Calculated properties

Crystal; System; Functional; Remark; Result
CH3CH2I adsorbed on Mo(110) precovered with 2.3 (Cp) per nm²; 1.75 nm² cell; r2SCAN+rVV10//rev-vdW-DF2; "the same calculation in rev-vdW-DF2 missed its lab check on clean surfaces; the clean surface's cell may differ in width"; change in adsorption energy from the clean surface (positive if weaker) 0.12 eV
initially bare amorphous HfO2, then modified (O replaced by 2 F: 10.0 per nm²); recoil ejection of HfF from the surface, kick along the outward normal to the group HfF as a whole with ligands that it shared with its neighbours, which has 3 Hf-O, 2 Hf-F and 1 F-Hf bonds to the surface and whose Hf lies 3.39 Å below the highest atom, 1.19 nm² cell at 0 K, one trajectory after a recoil of 18.36 eV, the departing fragment being the kicked atoms with any ligands that hung on them, less any that have broken away; r2SCAN molecular dynamics; "may be off, as the trajectory didn't conserve energy well; a learned potential made the glass"; "rise of the departing fragment (at 13.82 fs) 0.57 Å; rise of the departing fragment (at 25.42 fs) 1.01 Å; rise of the departing fragment (at 41.31 fs) 1.53 Å; rise of the departing fragment (at 60.59 fs) 2.05 Å; rise of the departing fragment (at 80.94 fs) 2.56 Å; rise of the departing fragment (at 102.47 fs) 3.04 Å"